Computed values

Formula, System, Functional, Remark, Relative energy (polar phase set to zero) [meV per 5-atom cell]
2D In2S3 monolayer of the α-In2Se3 structure type, "at +1% biaxial strain, in a form with sixfold metals and the middle anion moved along a lattice vector, on the polar form's lattice", LDA, not checked against measurements, -20.77
2D Ga2S3 monolayer of the α-In2Se3 structure type, "in a form with sixfold metals and the middle anion moved along a lattice vector, on its own relaxed lattice", PBEsol, not checked against measurements, 126.02
2D Ga2Se3 monolayer of the α-In2Se3 structure type, "at -2% biaxial strain, in a form with sixfold metals and the middle anion moved along a lattice vector, on the polar form's lattice", PBEsol, "not checked against measurements; the gap closes away from the polar form, so it's sensitive to the k-mesh", 87.14
"2D In2Se3 (monolayer, structure type α-In2Se3)", "at +2% biaxial strain, in a form that is polar, but stacked as AbBaC, on the polar form's lattice", r2SCAN+rVV10, not checked against measurements, 4.79